Computed values

## gas-phase EI fragmentation TiCl4(AsH3) + e⁻ → [TiCl3(AsH3)]⁺ + Cl + 2e⁻
ωB97M-V//ωB97X-D3(BJ) results
remark: not checked against measurements
reaction threshold energy from thermochemistry at 0 K: 10.80 eV

## the gas-phase dissociative electron attachment e⁻ + ZrHF → ZrF⁻ + H
r2SCAN-D4//ωB97X-D3(BJ) results
remark: not checked against measurements
reaction threshold energy from thermochemistry at 0 K: 2.23 eV

## gas-phase dissociative ionization e⁻ + Ru(EtCp)Et(CO) → Ru(EtCp)Et + CO⁺ + 2 e⁻
B2GP-PLYP-D3(BJ)//ωB97X-D3(BJ) results
remark: not checked against measurements
reaction threshold energy from thermochemistry at 0 K: 16.48 eV

## gas-phase ion-pair formation e⁻ + SbH2(NMe2) → SbH2⁻ + NMe2⁺ + e⁻
r2SCAN-D4//ωB97X-D3(BJ) results
remark: not checked against measurements; a ground state's spin is unsure; the ion is taken intact, though it has a lower isomer
reaction threshold energy from thermochemistry at 0 K: 9.13 eV

## gas-phase dissociative ionization e⁻ + TaF4(NHtBu) → TaF3(NHtBu) + F⁺ + 2 e⁻
PBE0-D3(BJ)//ωB97X-D3(BJ) results
remark: not checked against measurements
reaction threshold energy from thermochemistry at 0 K: 23.45 eV

## gas-phase dissociative ionization e⁻ + IrCp(CO)(SMe2) → IrCp(SMe2)⁺ + CO + 2 e⁻
ωB97M-V//ωB97X-D3(BJ) results
remark: not checked against measurements; far from the other functionals
reaction threshold energy from thermochemistry at 0 K: 8.62 eV

## gas-phase EI fragmentation CHF2O + e⁻ → [CHF2]⁺ + O + 2e⁻, parent molecule: difluoromethoxy radical
ωB97M-V//ωB97X-D3(BJ) results
remark: not checked against measurements
reaction threshold energy from thermochemistry at 0 K: 12.92 eV

## the gas-phase ion-pair formation e⁻ + PhOMe → Ph⁻ + OCH3⁺ (rearranged) + e⁻, parent molecule: anisole
ωB97M-V//ωB97X-D3(BJ) results
remark: not checked against measurements
reaction threshold energy from thermochemistry at 0 K: 10.35 eV

## gas-phase EI fragmentation GeHF + e⁻ → [GeF]⁺ + H + 2e⁻
B2GP-PLYP-D3(BJ)//ωB97X-D3(BJ) results
remark: not checked against measurements
reaction threshold energy from thermochemistry at 0 K: 10.21 eV

## gas-phase DEA pathway of Cd(OH)2 with Cd(OH)⁻ as the ionic fragment and OH as the neutral fragment
B2GP-PLYP-D3(BJ)//ωB97X-D3(BJ) results
remark: not checked against measurements
reaction threshold energy from thermochemistry at 0 K: 1.70 eV

## gas-phase dissociative ionization e⁻ + GaF3(OMe2) → GaF2(OMe2)⁺ + F + 2 e⁻
PBE0-D3(BJ)//ωB97X-D3(BJ) results
remark: not checked against measurements
reaction threshold energy from thermochemistry at 0 K: 12.47 eV

## dissociative attachment process e + CHCl3 → Cl⁻ + CHCl2 in the gas phase
ωB97M-V//ωB97X-D3(BJ) results
remark: not checked against measurements
reaction threshold energy from thermochemistry at 0 K: -0.42 eV